Simulation summary

| Formula | Symmetry | Case | Method | Remark | Result |
|---|---|---|---|---|---|
| alpha-silicon nitride | - | Sr atom occupying a Si lattice site, on the 6c site with 4 N neighbours at a mean 1.74 Å | r2SCAN with HSE06 band edges + a polaron self-interaction correction | a charge may not be stable | ZPL energy for electron capture by the -1 charge state 2.96 eV; relaxation energy for electron capture in charge state -1 0.88 eV; avg. phonon energy (e⁻ capture at q = -1) 91 meV; lower bound on the HR factor for electron capture at charge -1 9.7; classical CC-diagram barrier to nonradiative electron trapping by a defect of charge -1 1.23 eV; spectral width of the emission at T = 300 K (e⁻ capture, initial q = -1) 0.69 eV |
| HZO (HfZrO$_4$) | P2$_1$, monoclinic | S atom occupying an O lattice site, an ordered alloy, on the 2a site with 2 Zr + 1 Hf + 1 O neighbours at a mean 2.21 Å | DD-RSH-CAM | a charge may not be stable | no-phonon line energy for hole trapping by the defect in charge state -1 6.04 eV; relaxation energy E$_{rel}$ (hole capture, initial charge -1) 0.70 eV; mean energy of the phonons coupled to hole capture by a centre of charge -1 70 meV; lower limit on the Huang–Rhys factor for hole capture by a center of charge -1 9.9; crossing-point barrier for nonradiative multiphonon hole capture by the center in charge state -1 10.26 eV; PL peak position for radiative hole capture by the -1 charge state 5.34 eV |